First-principles data

MoVGe<sub>2</sub>Si<sub>2</sub> in F222 | GGA-PBE | density of states within about 0.2 eV of the Fermi level 0.582 states/eV per atom
GaAuH<sub>4</sub> in Cmmm | GGA-PBE | density of states within about 0.2 eV of the Fermi level 0.014 states/eV per atom
NiFe<sub>3</sub>B<sub>4</sub> in Pm, biaxial ε<sub>∥</sub> = +0.8%, (010) plane | optB88-vdW | density of states within about 0.2 eV of the Fermi level 0.582 states/eV per atom | spin polarisation near the Fermi level -61.02 % | largest spin moment on one atom 1.009 μB
ordered Zr<sub>0.5</sub>Ti<sub>0.5</sub>VSi<sub>2</sub> in Pmmm | r2SCAN meta-GGA | density of states within about 0.2 eV of the Fermi level 0.505 states/eV per atom
ordered W<sub>0.5</sub>Mo<sub>0.5</sub> in Pmm2, uniaxial strain ε = +1.2% along [010] | rev-vdW-DF2 | density of states within about 0.2 eV of the Fermi level 0.542 states/eV per atom
NiVSi in F-43m | GGA-PBE | density of states within about 0.2 eV of the Fermi level 1.302 states/eV per atom | mean Fermi velocity 1.438 10⁵ m/s | spin polarisation near the Fermi level 80.14 % | largest spin moment on one atom 0.713 μB
RuCrCl<sub>3</sub>Br<sub>3</sub> in R3 | DFT-LDA | density of states within about 0.2 eV of the Fermi level 0.788 states/eV per atom | spin polarisation near the Fermi level 86.37 % | largest spin moment on one atom 2.606 μB
L12 Ag<sub>3</sub>Mg | WC | density of states within about 0.2 eV of the Fermi level 0.292 states/eV per atom | mean Fermi velocity 11.97 10⁵ m/s